First-principles data

## reaction Ta(HN(CH3)2)(N(CH3)2)4(NH2)* → Ta(N(CH3)2)4(NH2)* + HN(CH3)2* on N-terminated ε-TaN(10-11)
rev-vdW-DF2 results
Ta–N distance in the transition state, breaking bond: 3.12 angstrom
imaginary frequency of the transition state (magnitude, rigid slab): 44 cm-1
net QTAIM charge on the adsorbate in the transition state: 0.02 e
change in forward activation energy on including zero-point energy: -0.04 eV